{"formula": "InGaS3", "sg": "Cmc21", "xc": "r2SCAN+rVV10", "bulk modulus B [GPa]": 40}
{"formula": "cubic Ce3Au3Bi4", "sg": "No. 220", "xc": "r2SCAN+rVV10", "average Bader charge of Ce [e]": 1.56, "average Bader charge of Au [e]": -1.05, "average Bader charge of Bi [e]": -0.38}
{"formula": "monoclinic TlF5", "sg": "No. 8", "xc": "r2SCAN+SOC", "SOC-induced valence-band spin splitting [meV]": 0.00, "spin splitting of the conduction band [meV]": 0.00}
{"formula": "rhombohedral NbPd5", "sg": "No. 155", "xc": "r2SCAN meta-GGA", "mean atomic volume [A^3/atom]": 15.2}
{"formula": "monoclinic Mg(SCN)2·4H2O", "sg": "No. 14", "xc": "r2SCAN+rVV10", "effective electron mass at 5° to the a* axis [m0]": 0.75, "electron effective mass me* along the b direction [m0]": 0.87, "electron effective mass at 5° from the c axis [m0]": 0.93}
{"formula": "tetragonal TiPdPtZn", "sg": "No. 119", "xc": "r2SCAN meta-GGA", "mean atomic volume [A^3/atom]": 14.6}
{"formula": "orthorhombic Zr3C", "sg": "No. 71", "xc": "r2SCAN meta-GGA", "interband part of Im ε(ω) at a photon energy of 3 eV": 11, "interband part of Im ε(ω) at a photon energy of 5 eV": 8.7}
{"formula": "orthorhombic Bi2GaTaO7", "sg": "No. 74", "xc": "r2SCAN meta-GGA", "elastic constant C11 [GPa]": 275, "elastic constant C12 [GPa]": 135, "elastic constant C13 [GPa]": 133, "elastic constant C22 [GPa]": 305, "elastic constant C23 [GPa]": 113, "elastic constant C33 [GPa]": 295}
{"formula": "orthorhombic AuSn4Sb", "sg": "No. 63", "case": "Mössbauer hyperfine parameters of 119Sn", "xc": "r2SCAN meta-GGA", "⟨δ⟩ relative to CaSnO3 or SnO2 [mm/s]": 2.46}
{"formula": "monoclinic Hf3Zn2Al4", "sg": "No. 12", "xc": "r2SCAN meta-GGA", "elastic constant C44 [GPa]": 99.9, "elastic constant C55 [GPa]": 73.3, "elastic constant C66 [GPa]": 95.1, "elastic constant C15 [GPa]": -2.8, "elastic constant C25 [GPa]": 6.6, "elastic constant C35 [GPa]": -15.6}
{"formula": "Hf2RhAu6", "sg": "C2/m", "xc": "r2SCAN meta-GGA", "average Bader charge of Hf [e]": 1.90, "average Bader charge of Rh [e]": -0.60, "average Bader charge of Au [e]": -0.53}
{"formula": "Ba2In2Si3O10S", "sg": "Pca21", "xc": "r2SCAN meta-GGA", "mean atomic volume [A^3/atom]": 15.0}
{"formula": "orthorhombic TaW5Mo6", "sg": "No. 71", "xc": "r2SCAN meta-GGA", "ρ × λ (worst axis) [×10⁻¹⁶ Ω m²]": 10.3}
{"formula": "orthorhombic CaZrSe3", "sg": "No. 62", "xc": "r2SCAN+rVV10", "distance to the convex hull [meV per atom]": 65, "cohesion energy [eV/atom]": 5.07, "crystal density [g/cm^3]": 4.97}
{"formula": "tetragonal HfIr2Pd", "sg": "No. 123", "xc": "r2SCAN meta-GGA", "remark": "metallic, and in good metals electrons carry most of the heat", "ratio of bulk modulus to shear modulus": 1.84, "longitudinal wave speed cL [km/s]": 5.02, "S-wave velocity VS [km/s]": 2.82, "mean sound speed [km/s]": 3.14, "Debye characteristic temperature [K]": 375, "minimum lattice thermal conductivity [W/(m K)]": 0.96}
{"formula": "orthorhombic BaGdCuSe2S", "sg": "No. 63", "xc": "r2SCAN+rVV10", "electron effective mass along a [m0]": 0.36, "electron effective mass me* along the b direction [m0]": 0.69, "conduction-band effective mass along c [m0]": 0.88}
{"formula": "cubic Ni8Zn36Ga5", "sg": "No. 215", "xc": "r2SCAN meta-GGA", "Ga 4p electron count per atom (filled states)": 3.1, "centre of gravity of the occupied Ga 4p states with respect to the Fermi energy [eV]": -4.48}
{"formula": "monoclinic Sc3Ir2Ga4", "sg": "No. 12", "xc": "r2SCAN meta-GGA", "modulus of elasticity in shear [GPa]": 55.8, "elastic modulus (E) [GPa]": 146, "Poisson ratio (ν)": 0.31, "crystal density [g/cm^3]": 8.65, "bulk modulus (K) [GPa]": 121, "universal elastic anisotropy index": 0.74}
{"formula": "BaNiRuO6", "sg": "C2", "xc": "r2SCAN+U", "principal component of the electric field gradient at the barium site [×10²¹ V/m²]": -3.14, "(Vxx − Vyy)/Vzz at the Ba site": 0.09, "magnitude of CQ(Ba) [MHz]": 17.9, "highest Ba NQR frequency [MHz]": 8.97, "principal component of the electric field gradient at the nickel site [×10²¹ V/m²]": 4.65, "(Vxx − Vyy)/Vzz at the Ni site": 0.65}
{"formula": "orthorhombic Sc6MnCu5", "sg": "No. 71", "xc": "r2SCAN meta-GGA", "modulus of elasticity in shear [GPa]": 38.9, "elastic modulus (E) [GPa]": 102, "Poisson ratio (ν)": 0.31, "crystal density [g/cm^3]": 5.11, "bulk modulus (K) [GPa]": 88.8, "universal elastic anisotropy index": 0.26}
{"formula": "orthorhombic RbPbGaSe3", "sg": "No. 63", "xc": "r2SCAN+rVV10", "Rb 4p electron count per atom (filled states)": 6.0, "band center ε_4p − E_VBM of occupied Rb states [eV]": -11.18, "Pb 6s electron count per atom (filled states)": 2.0, "band center ε_6s − E_VBM of occupied Pb states [eV]": -7.08, "Pb 6p electron count per atom (filled states)": 1.5, "Ga 4s electron count per atom (filled states)": 1.1}
{"formula": "tetragonal PrCdAsO", "sg": "No. 129", "xc": "r2SCAN meta-GGA", "hole effective mass in the ab plane [m0]": 0.34, "hole effective mass along the c axis [m0]": 1.8}
{"formula": "trigonal NaAgRuBr6", "sg": "No. 163", "xc": "r2SCAN+rVV10", "Ag 4d electron count per atom (filled states)": 9.9, "band center ε_4d − E_VBM of occupied Ag states [eV]": -2.67, "Ru 4d electron count per atom (filled states)": 6.5, "band center ε_4d − E_VBM of occupied Ru states [eV]": -3.05, "Br 4p electron count per atom (filled states)": 5.4, "band center ε_4p − E_VBM of occupied Br states [eV]": -2.47}
{"formula": "La2Rh4ZnSn3", "sg": "P-4m2", "xc": "r2SCAN meta-GGA", "R(450 nm) [%]": 54, "R(550 nm) [%]": 53, "R(633 nm) [%]": 52, "R(650 nm) [%]": 52}